Calculations on the first-order saddle point on the gas-phase ligand-exchange pathway from MoO₂Br₂ + TiCl₄ to MoO₂BrCl + TiBrCl₃ (S = 0 pathway, step 2 of 2) with ωB97X-D3(BJ) yield a Mo-Br distance (bond that the reaction breaks) of 3.03 Å, a Mo-Br Mayer bond order (bond that the reaction breaks) of 0.29, a Ti-Cl distance (bond that the reaction breaks) of 2.92 Å, a Ti-Cl Mayer bond order (bond that the reaction breaks) of 0.22, a Mo-Cl distance (bond that the reaction forms) of 2.32 Å and a Mo-Cl Mayer bond order (bond that the reaction forms) of 0.83. With ωB97X-D3(BJ), we obtain for the insertion MoBr₄(g) + SiH₂(g) → Mo(SiH₂Br)Br₃(g) a Mo-Br distance (broken bond, in the product) of 3.75 Å, a Mo-Br Mayer bond order (broken bond, in the product) of 0.06, a Mo-Si distance (new bond in the product) of 2.44 Å, a Mo-Si Mayer bond order (new bond in the product) of 1.03, a Si-Br distance (new bond in the product) of 2.22 Å and a Si-Br Mayer bond order (new bond in the product) of 1.10. Calculations on an intermediate (IM) formed from MoO₂Br₂ and SiHCl en route to the insertion product MoO₂(SiHBrCl)Br in the gas phase (singlet spin state, old bonds retained alongside the new) with ωB97X-D3(BJ) yield a Mo-Br distance (bond that the reaction breaks) of 2.77 Å, a Mo-Br Mayer bond order (bond that the reaction breaks) of 0.45, a Mo-Si distance (bond that the reaction forms) of 2.49 Å, a Mo-Si Mayer bond order (bond that the reaction forms) of 0.83, a Si-Br distance (bond that the reaction forms) of 2.28 Å and a Si-Br Mayer bond order (bond that the reaction forms) of 0.92.